{"formula": "Si–Si bond-breaking reaction in H2O solution between the NH2O⁻ anion and an edge Si(OH)F-Si unit of the H-saturated Si10 cage representing a silicon (100) facet", "case": "microsolvated by 3 extra waters, 1 mol/L etchant, associative route", "xc": "PBE0-D3(BJ)/SMD//B3LYP-D4", "remark": "this method missed its lab check; the change with temperature is unreliable", "log10 of the Eyring rate constant per bond (s⁻¹) at 80 °C and 1 M etchant": 8.6}
{"formula": "Fe", "sg": "#229", "case": "under (112)[11-1] shear, all other stress components relaxed", "xc": "PBEsol", "remark": "past the first instability in PBEsol", "net magnetic moment of the 1-atom cell under a shear strain of 24.5% [μB]": 2.2, "net magnetic moment of the 1-atom cell under a shear strain of 28% [μB]": 2.2, "net magnetic moment of the 1-atom cell under a shear strain of 31.5% [μB]": 2.2, "net magnetic moment of the 1-atom cell under a shear strain of 35% [μB]": 2.18, "net magnetic moment of the 1-atom cell under a shear strain of 38.5% [μB]": 2.13}
{"formula": "indium gallium oxide (amorphous, 1 In per 1 Ga)", "case": "In atom (bonded to 4 O; 2.45 Å from the defect) at interstitial H (charge +1; as a hydroxyl; nearest metals In at 2.4 Å, Ga at 2.4 Å, Ga at 2.5 Å, In at 2.6 Å and In at 3.8 Å)", "xc": "LAK on r2SCAN geometries", "remark": "such values missed their lab check, which had only other elements; a learned potential made the glass", "¹¹⁵In NQCC (C_Q) [MHz]": -223}
{"formula": "CH3(ad) → CH2(ad) + H(ad) on RhAl(110) (Al/Rh-terminated) with CH3 precoverage 7.9 nm⁻²", "case": "in-plane cell area 1.01 nm²", "xc": "harmonic transition-state theory on r2SCAN+rVV10//rev-vdW-DF2", "remark": "the same calculation in rev-vdW-DF2 missed its lab check on clean surfaces' barriers", "log10(kf/s⁻¹) at 200 °C": 4.9, "log10(kf/s⁻¹) at 300 °C": 6.3, "log10(kf/s⁻¹) at 400 °C": 7.3, "log₁₀(k_−1/s⁻¹), reverse step, per site with θ = 1 for each reacting adsorbate, T = 300 °C": 5.9}
{"formula": "SiH2Cl2* dissociation to SiHCl2* + H* on the (110) face of Si-terminated Mo3Si carrying 3.7 N(CH3)2 per nm²", "case": "in-plane cell area 1.35 nm²", "xc": "harmonic transition-state theory on RPBE//rev-vdW-DF2", "remark": "the layer rearranges into a higher form than its reference, and a lower one may exist; the search may have missed a lower arrangement of the layer", "log10(kf/s⁻¹) at 200 °C": 7.1, "log10(kf/s⁻¹) at 300 °C": 8.2, "log10(kf/s⁻¹) at 400 °C": 9.0, "log₁₀(k_−1/s⁻¹), reverse step, per site with θ = 1 for each reacting adsorbate, T = 300 °C": 13.1, "log10 of the reactive sticking coefficient at 300 °C, neglecting site blocking by the layer": -7.4}
{"formula": "β-Si3N4", "sg": "#176", "case": "Rh in an interstitial position, charge 0, spin 1/2, about C1 symmetry, nucleus: N with 3 Si at 1.75 to 1.76 Å and 1 Rh at 2.41 Å, 2.41 Å from the atom with the most spin", "xc": "r2SCAN on HSE06 geometries", "remark": "in a test radical the isotropic part was over 25% off the all-electron value", "isotropic part of the nitrogen-14 hyperfine tensor [MHz]": 19.6, "dipolar hyperfine coupling T of ¹⁴N (A∥ = A_iso + 2T) [MHz]": 3.68}
{"formula": "HfZrO4", "sg": "P21", "case": "Ca on Hf's site, an ordered alloy", "xc": "HSE06", "nearest-neighbor Ca-O distance (charge state 0) [angstrom]": 2.12, "calcium displacement from the lattice site in the 0 charge state [angstrom]": 0.24, "nearest-neighbor Ca-O distance (charge state -2) [angstrom]": 2.19, "calcium displacement from the lattice site in the -2 charge state [angstrom]": 0.06}
{"formula": "InAl3P4", "sg": "#215", "case": "Ta in an interstitial position, alloy with an ordered atomic arrangement", "xc": "r2SCAN", "nearest-neighbor Ta-P distance (charge state +4) [angstrom]": 2.34, "nearest-neighbor Ta-Al distance (charge state +2) [angstrom]": 2.63, "nearest-neighbor Ta-Al distance (charge state +1) [angstrom]": 2.58, "nearest-neighbor Ta-Al distance (charge state 0) [angstrom]": 2.58, "nearest-neighbor Ta-Al distance (charge state -1) [angstrom]": 2.55}
{"formula": "reaction Si3H8* + Cl* → SiH3SiH2SiH2* + HCl* on Ru/Si-terminated CsCl-type RuSi(110) precovered with 7.2 Cl per nm²", "case": "in-plane cell area 0.97 nm²", "xc": "harmonic transition-state theory on optB88-vdW//rev-vdW-DF2", "remark": "the same calculation in rev-vdW-DF2 missed its lab check on clean surfaces' barriers; an adsorbed state may be short-lived; the surface itself rearranges; the layer rearranges into a higher form than its reference, and a lower one may exist; the barrier may be too high, as the path starts above the reactants' lowest state; the barrier may be too low, as DFT didn't follow the whole path", "log₁₀(k_−1/s⁻¹), reverse step, per site with θ = 1 for each reacting adsorbate, T = 300 °C": 2.1}
{"formula": "cubic Y2O3", "sg": "Ia-3", "case": "interstitial Ru, in the lowest form on its migration path", "xc": "HSE06", "remark": "not checked against measurements", "defect relaxation volume in charge state +1 at EF = E_VBM [Å³]": 7.8, "trace of the relaxation volume tensor for q = +1, EF at the CBM [Å³]": 12.4}
{"formula": "gallium zinc oxide (amorphous, 1 Ga per 2 Zn)", "case": "Ga atom (neighbours O at 1.83, 1.83, 1.84 and 1.92 Å; nearest metal Zn at 3.05 Å), pristine structure from quench run 3", "xc": "HSE06 ΔSCF on r2SCAN geometries", "remark": "not checked against measurements; a learned potential made the glass", "Ga 2p core-level shift (CLS) from the mean Ga binding energy in the pristine film [eV]": -0.35}
{"formula": "GaP", "case": "O–Mg complex (O_P–Mg_Ga), charge 0, atom: P with 3 Ga at 2.32 to 2.35 Å and 1 Mg at 2.52 Å, 2.5 Å from the defect", "xc": "r2SCAN", "QTAIM atomic charge of P in the ground state [e]": -1.02, "Δq_Bader(P) relative to the pristine bulk [e]": -0.22}
{"formula": "ζ-Nb2O5", "case": "Ni at the Nb position", "xc": "r2SCAN", "remark": "this charge state isn't settled", "Bader charge of the Ni atom in charge state -1 [e]": 1.64, "Bader charge of the Ni atom in charge state -2 [e]": 1.56, "Bader charge of the Ni atom in charge state -3 [e]": 1.41}
{"formula": "Lu2Ni2Al", "sg": "Immm", "xc": "r2SCAN", "remark": "not checked against measurements", "(ħω_p,a)² [eV²]": 31.7, "squared Drude plasma frequency (ħω_p)² along b [eV²]": 7.93, "(ħω_p,c)² [eV²]": 16.8}
{"formula": "reactant complex of the gas-phase reaction Hf(N(CH3)2)3Cp + cyclo[NHSiH2NHSiH2] → Hf(NHSiH2NHSiH2(cyclo[CHCHCHCHCH]))(N(CH3)2)3", "case": "singlet; second reactant: a molecular model of a silazane ring of two Si; surface modeled: silicon nitride", "xc": "ωB97M-V//ωB97X-D3(BJ)", "remark": "not checked against measurements; a structure keeps a stray imaginary mode", "enthalpy change from the free reactants at 298 K [kJ mol⁻¹]": -52.2}
{"formula": "hydroxyl-terminated monoclinic HfO2 (-111) (terminal OH: 2.3 nm⁻², bridging OH: 2.3 nm⁻², H2O: 2.3 nm⁻²)", "case": "N atom (in C4H13N2Si; bonded to 2 C and Si, and to Hf of the surface) of the adsorbed product of the step O-H* + SiH(NMe2)3 → O-SiH(NMe2)2* + HNMe2, adsorbed at an areal density of 0.76/nm²", "xc": "HSE06 ΔSCF on r2SCAN+rVV10 geometries", "remark": "its lab check passed, but had no case like this; the product may have lower forms", "binding energy Eb of the nitrogen 1s level with respect to the vacuum level of the surface without adsorbates (calibrated to one measured line) [eV]": 403.74}
{"formula": "SiH2(NEt2)2 adsorbed on Ge(100)-(2×1), with one H on each dimer atom", "case": "molecularly adsorbed at 0.39 per nm²", "xc": "HSE06-D3//r2SCAN+rVV10", "remark": "not checked against measurements", "binding energy to the surface (negative if bound) [eV]": -0.80}
{"formula": "CH3CH2I* dissociation to CH3CHI* + H* on CH2CHCH2/Rh(111) with 3.0 CH2CHCH2 species/nm²", "case": "in-plane cell area 1.01 nm²", "xc": "harmonic transition-state theory on r2SCAN+rVV10//rev-vdW-DF2", "remark": "the same calculation in rev-vdW-DF2 missed its lab check on clean surfaces' barriers; the layer rearranges into a higher form than its reference, and a lower one may exist; an adsorbed state may be short-lived; the barrier may be too high, as the path starts above the reactants' lowest state; the slab's lower magnetic state isn't used", "log₁₀(k_−1/s⁻¹), reverse step, per site with θ = 1 for each reacting adsorbate, T = 300 °C": 6.4}
{"formula": "gallium zinc oxide (amorphous, 1 Ga per 5 Zn)", "case": "O atom (neighbours Zn at 1.91 Å (which has 4 O), Zn at 1.99 Å (4 O), Zn at 2.02 Å (5 O), Zn at 2.03 Å (4 O); 3.3 Å from the defect) at an O vacancy (charge 0; the missing O was bonded to 2 Ga and 1 Zn; nearest metals Ga at 1.3 Å, Ga at 1.5 Å, Zn at 2.6 Å, Zn at 3.1 Å and Zn at 3.1 Å)", "xc": "r2SCAN", "remark": "not checked against measurements; a learned potential made the glass; with the core hole its sign may differ", "initial-state contribution to the O 1s binding energy shift from the average over O atoms in the defect-free film [eV]": -0.19, "change in the atom's initial-state O 1s binding energy on introducing the defect [eV]": -0.58}
{"formula": "Co", "sg": "#225", "case": "adsorbed O* on the (111) facet, non-reconstructed (332) vicinal, 11.3 Å terraces separated by close-packed type-B steps with triangular microfacets, O occupying fcc step sites 7.3 Å apart along the step, each binding 2 Co on the step edge and 1 in the terrace", "xc": "PBEsol", "remark": "not checked against measurements", "E − E(most stable terrace site) [eV]": -0.23}
{"formula": "monoclinic Ga2O3", "case": "S–Fe complex (S_O–Fe_Ga), most favourable atomic arrangement for each defect charge", "xc": "HSE06", "remark": "the supercell may bias an open shell's anisotropy; not checked against measurements", "shift of the defect formation energy on -1.5% hydrostatic volume change, q = -1, Fermi level pinned at the valence band maximum [meV]": 263, "shift of the defect formation energy on +1.5% hydrostatic volume change, q = -1, Fermi level pinned at the valence band maximum [meV]": -257, "ΔE_form (-2% biaxial strain, (001) plane, q = -1, EF at VBM) [meV]": 348, "ΔE_form (+2% biaxial strain, (001) plane, q = -1, EF at VBM) [meV]": -462, "change in defect formation energy at -1% strain under uniaxial stress along [100], charge state -1, Fermi level at the VBM [meV]": 14, "change in defect formation energy at +1% strain under uniaxial stress along [100], charge state -1, Fermi level at the VBM [meV]": -17}
{"formula": "indium gallium oxide (amorphous, 1 In per 2 Ga)", "case": "O atom (bonded to 1 In and 2 Ga at 1.85 to 2.13 Å) (the 3rd highest in coupling of 3 such), pristine structure from quench run 8", "xc": "r2SCAN with semicore states", "remark": "such values missed their lab check; a learned potential made the glass; the sign means little, as η is near 1", "electric quadrupole coupling constant C_Q of the O-17 nucleus [MHz]": 4.67}
{"formula": "HCOOH on Ir(111) in the presence of preadsorbed EtCp (1.2 ligands/nm²)", "case": "in-plane cell area 1.61 nm²", "xc": "RPBE//rev-vdW-DF2", "remark": "the same calculation in rev-vdW-DF2 missed its lab check on clean surfaces", "ΔE_ads (negative for stable adsorption) [eV]": 0.18}
{"formula": "Si", "case": "Si–Bi complex (Si_i–Bi_Si), total magnetic moment 1 μB for q = 0 and 0 μB for q = -1", "xc": "DD-r2SCAN", "remark": "it has rearranged away from the named sites; such values missed their lab check", "FWHM at 0 K of the luminescence from electron capture by a centre of charge 0 [eV]": 0.06, "emission bandwidth at 0 K for hole capture by a center of charge -1 [eV]": 0.06}